Calculated properties

When Pt3Si(110) on BaSe(100) is calculated with r2SCAN+rVV10 (remark: this method failed a lab check: work of separation), the work of interfacial separation is 1.21 J m⁻². When Al(111) on SrGeO3(11-1), lattice match 2 is calculated with r2SCAN+rVV10 (remark: this method failed a lab check: work of separation), the work of interfacial separation is 0.632 J m⁻². We ran r2SCAN+rVV10 on P63/mmc MoS2(0001) on C2/m Zn2V2O7(110) and found that its work of interfacial separation is 0.280 J m⁻², its shortest nearest-neighbor distance across the interface is 2.94 Å and its dipole-induced potential shift at the interface is -0.0672 eV. When TlBiTe2(0001) on NdNbO4(22-1) is calculated with r2SCAN+rVV10, the work of interfacial separation is 0.340 J m⁻², the shortest nearest-neighbor distance across the interface is 2.54 Å and the dipole-induced potential shift at the interface is -0.482 eV. We ran r2SCAN+rVV10 on Pt3Ge(101) on monoclinic MoO2(010) and found that its work of interfacial separation is 1.52 J m⁻², its shortest nearest-neighbor distance across the interface is 1.82 Å and its contact potential difference Φ(Pt3Ge) − Φ(MoO2) is -0.738 eV. We ran r2SCAN+rVV10 on SiC(110) (F-43m) on BaBiO3(111) and found that its work of interfacial separation is 2.37 J m⁻², its shortest nearest-neighbor distance across the interface is 1.62 Å and its dipole-induced potential shift at the interface is 0.994 eV. When PrOBr(001) on cubic BN(100) is calculated with r2SCAN+rVV10, the work of interfacial separation is 0.277 J m⁻², the shortest nearest-neighbor distance across the interface is 3.05 Å and the dipole-induced potential shift at the interface is -0.192 eV. We ran r2SCAN+rVV10 on Rh(100) on cubic CuI(100) (remark: this method failed a lab check: work of separation) and found that its work of interfacial separation is 2.03 J m⁻². We ran r2SCAN+rVV10 on Sn-terminated Zr2SnC(0001) (211 MAX structure) covered by Pb(001) and found that its work of separation (WoS) is 1.26 J m⁻², its work of adhesion W_ad (at most 2γ_metal) is 0.933 J m⁻², its contact angle (CA) is 0 deg and its interfacial distance is 2.75 Å. When AgCu2PS4(010) on CuGaS2(101), lattice match 2 is calculated with r2SCAN+rVV10, the work of interfacial separation is 0.337 J m⁻², the shortest nearest-neighbor distance across the interface is 2.23 Å and the dipole-induced potential shift at the interface is -0.464 eV. We ran r2SCAN+rVV10 on In(001) on K(100), lattice match 2 and found that its work of interfacial separation is 0.821 J m⁻², its shortest nearest-neighbor distance across the interface is 3.49 Å and its contact potential difference Φ(In) − Φ(K) is 1.88 eV. We ran r2SCAN+rVV10 on YRh2(100) on Zr(10-10) and found that its work of interfacial separation is 4.31 J m⁻², its shortest nearest-neighbor distance across the interface is 2.49 Å and its contact potential difference Φ(YRh2) − Φ(Zr) is 0.501 eV. When Nb(100) on In2Ge2O7(010), lattice match 2 is calculated with r2SCAN+rVV10 (remark: this method failed a lab check: work of separation), the work of interfacial separation is 2.96 J m⁻². We ran r2SCAN+rVV10 on La2BiO2(101) on NiB(110), lattice match 4 and found that its work of interfacial separation is 1.79 J m⁻², its shortest nearest-neighbor distance across the interface is 1.92 Å and its contact potential difference Φ(La2BiO2) − Φ(NiB) is -2.88 eV. We ran r2SCAN+rVV10 on Y3Ge4(001) on NbTe2(20-1) and found that its work of interfacial separation is 1.10 J m⁻², its shortest nearest-neighbor distance across the interface is 3.05 Å and its contact potential difference Φ(Y3Ge4) − Φ(NbTe2) is -2.14 eV. We ran r2SCAN+rVV10 on cubic CdSe(110) on cubic GeTe(100) and found that its work of interfacial separation is 0.469 J m⁻², its shortest nearest-neighbor distance across the interface is 2.71 Å and its dipole-induced potential shift at the interface is 0.343 eV. We ran r2SCAN+rVV10 on Ti(10-10) on Sr4P2O(101) (remark: this method failed a lab check: work of separation) and found that its work of interfacial separation is 1.87 J m⁻². When HgCdTe2(100) [zincblende (110)] on MgWO4(11-1), lattice match 4 is calculated with r2SCAN+rVV10, the work of interfacial separation is 0.330 J m⁻², the shortest nearest-neighbor distance across the interface is 2.30 Å and the dipole-induced potential shift at the interface is -0.100 eV. When Ga(001) on Cu(111) is calculated with r2SCAN+rVV10, the work of interfacial separation is 2.39 J m⁻², the shortest nearest-neighbor distance across the interface is 2.51 Å and the contact potential difference Φ(Ga) − Φ(Cu) is -0.721 eV. When I4/mcm Mo5Ge3(110) on P63/mmc Re(0001) is calculated with r2SCAN+rVV10, the work of interfacial separation is 4.86 J m⁻², the shortest nearest-neighbor distance across the interface is 2.59 Å and the contact potential difference Φ(Mo5Ge3) − Φ(Re) is -0.444 eV. When ZrS3(001) on Ca4Sb2O(001) is calculated with r2SCAN+rVV10, the work of interfacial separation is 0.443 J m⁻², the shortest nearest-neighbor distance across the interface is 3.03 Å and the dipole-induced potential shift at the interface is 0.683 eV. We ran r2SCAN+rVV10 on NiSi(001) on rhombohedral Al2O3(01-12) (remark: this method failed a lab check: work of separation) and found that its work of interfacial separation is 1.52 J m⁻². When P-3m1 ZrSe2(0001) on Cmcm Ta3N5(001) is calculated with r2SCAN+rVV10, the work of interfacial separation is 0.491 J m⁻², the shortest nearest-neighbor distance across the interface is 2.92 Å and the dipole-induced potential shift at the interface is 0.214 eV. When Nb3Au(110) on Cu(100), lattice match 3 is calculated with r2SCAN+rVV10, the work of interfacial separation is 3.93 J m⁻², the shortest nearest-neighbor distance across the interface is 2.63 Å and the contact potential difference Φ(Nb3Au) − Φ(Cu) is -0.351 eV.